Computed values

CaIn2SnO6(11-20) surface [R3], O-terminated, with O, O and CaIn2Sn beneath, from the bulk band edges / r2SCAN / IP 6.99 eV
RbY(SeO3)Cl2(010) surface [P-1], O-terminated, with Cl beneath, from the bulk band edges / HSE06 / IP 7.78 eV
CuIn3P2Te2 [P-4m2], (001) surface, ending in half a plane of Cu over Te, from the bulk band edges / r2SCAN+rVV10 / IP 4.70 eV
rock-salt MgSe(311) surface [Fm-3m], terminated by half a layer of Se, with Mg beneath, from the bulk band edges / HSE06 / IP 6.30 eV
olivine-type CaYGaO4(100) surface, GaO-terminated, with 2 O beneath, from the bulk band edges / r2SCAN / IP 6.96 eV
Na3AlF6 [Immm], (001) surface, ending in NaF over NaAlF4, from the bulk band edges / HSE06 / IP 8.99 eV
Ba3SrCa2Te6(512) surface [C2/m], terminated by BaCaTe2 (out of Ba3SrCa2Te6), with Ba2Ca2Te4 (out of Ba3SrCa2Te6) and Ba3SrCa2Te6 beneath, from the bulk band edges / HSE06 / IP 4.77 eV
Ga4Sb3As(210) surface [P-43m], Ga-terminated, with 2 Sb beneath, from the bulk band edges / HSE06 / IP 4.66 eV
scheelite-type AgTcO4(101) surface, Ag-terminated, with O beneath, from the bulk band edges / HSE06 / IP 7.54 eV
CaV3O8(101) surface [C2/m], O-terminated, with O and 2 O beneath, from the bulk band edges / r2SCAN+U / IP 6.70 eV
LiYbO2(001) surface [I41/amd], O-terminated, with LiYb beneath, from the bulk band edges / r2SCAN / IP 3.57 eV
alpha-UO2(OH)2(001) surface, OH-terminated, with O beneath, from the bulk band edges / r2SCAN+rVV10 / IP 7.34 eV